compound, system, functional, remark, result
"OH/H-terminated Si(100)-(2×1), one OH and one H per dimer, with the OH groups all on one side of the row", "etch step (*Si)2(*SiH)Si(OH) + HF(g) + H2O(g) → (*Si)(*SiH)SiF(OH) + *SiH + H2O(g) (HF breaking the Si-Si back bond, with H2O as the proton's relay), cell area 1.18 nm²", HSE06-D3(BJ)//r2SCAN+rVV10 with a CCSD(T) cluster correction, r2SCAN+rVV10 missed its lab check on barriers; a higher saddle may lie on the way, activation energy from the adsorbed state 2.00 eV; energy of the transition state relative to the isolated reactants 0.73 eV; reverse barrier from the adsorbed products 2.12 eV
(100) surface of Si₀.₅Ge₀.₅ in the 2×1 reconstruction with one Cl at each end of every dimer, "etch step Cl2(g) → Cl (on the site's neighbour Ge and the site's own Ge) + Cl (on the site's own Ge), with the surface's Ge-Ge parted (the first reaction of Cl2 near the Ge-Si back bond of (*Ge)(*Si)GeCl2; once the site has reacted with 1 Cl2), at a site with one Ge that starts bonded to Cl at 2.18, Cl at 2.27, Si at 2.44 and Ge at 2.52 Å, 1.22 nm² cell", HSE06-D3(BJ)//r2SCAN+rVV10 with a ωB97M-V cluster correction, r2SCAN+rVV10 missed its lab check on barriers; another bond may react more easily; includes the strain of a crowded layer; one random arrangement of the alloy, activation energy from the adsorbed state 0.90 eV; E(TS) − E(separated reactants) 0.72 eV; reverse activation energy 2.58 eV; overall Ea (max. rise from any state to a later state) 0.90 eV
α-cristobalite SiO2(101) with 4.9 single silanols per nm², "etch step (*O)3Si(SH) + HF(g) + H2O(g) → (*O)3SiF + H2O(g) + H2S(g) (HF replacing SH, with H2O as the proton's relay), 1.63 nm² cell", RPBE//r2SCAN+rVV10, r2SCAN+rVV10 missed its lab check on barriers, activation energy from the adsorbed state 1.47 eV; E(TS) − E(separated reactants) 0.67 eV; reverse barrier from the adsorbed products 1.95 eV
"Cu (111), bare", "reaction C2H5S* + H2O → EtSH + OH* at a full inhibitor layer of ethanethiol (bound by EtSH → C2H5S* + ½ H2; 6.1 per nm²), supercell area of 1.48 nm²", optB88-vdW//r2SCAN+rVV10, r2SCAN+rVV10 missed its lab check on layers' densities and losses; a lower path may exist, activation barrier from the adsorbed state 0.97 eV; apparent barrier (transition state vs. separated reactants) 0.83 eV
dimerized Ge(100)-(2×1) with one terminal Ge-H bond per dimer atom, "etch step (*Ge)2(*GeH)GeF + HF(g) + H2O(g) → (*Ge)(*GeH)GeF2 + *GeH + H2O(g) (HF breaking the Ge-Ge back bond, with H2O as the proton's relay), in-plane cell area of 1.28 nm²", rev-vdW-DF2//r2SCAN+rVV10, r2SCAN+rVV10 missed its lab check on barriers, activation energy from the adsorbed state 1.56 eV; E(TS) − E(separated reactants) 0.55 eV; reverse barrier from the adsorbed products 0.90 eV
Si(001)-2×1 with H background coverage around the reaction site and one C surface atom at the nearest like site not bonded to that site, "reaction Ge2H6(g) → GeH3* + GeH3* (dissociative adsorption) at the two atoms of one dimer (bare Si and bare Si), surface supercell of 2.36 nm²", r2SCAN+rVV10, this method missed its lab check on barriers; a lower path may exist, activation energy from the adsorbed state 0.50 eV; apparent activation energy (TS relative to the separated reactants) 0.04 eV; energetic span of the reaction path (largest rise from any state to a later one) 0.50 eV
amorphous Si₃N₄ with surface densities of 4.3 NH₂ and 4.3 NH per nm², "reaction NH2* + APTES → C9H22NO3Si* + NH3 (APTES = (3-aminopropyl)triethoxysilane), supercell area of 1.16 nm²", ωB97M-V//r2SCAN+rVV10, r2SCAN+rVV10 missed its lab check on barriers; crowded by its periodic images; its edge-sharing tetrahedra may be unusually reactive; one patch of a glass that a learned potential made; the slab has a lower form, activation barrier from the adsorbed state 1.88 eV; apparent barrier (transition state vs. separated reactants) 0.45 eV
amorphous Al₂O₃ with 7.2 OH/nm², "reaction O-H* + Si2H6 → O-SiH2(SiH3)* + H2, supercell area of 1.11 nm²", ωB97M-V//r2SCAN+rVV10, r2SCAN+rVV10 missed its lab check on barriers; includes a surface proton's move; one patch of a glass that a learned potential made; the slab has a lower form, activation barrier from the adsorbed state 1.29 eV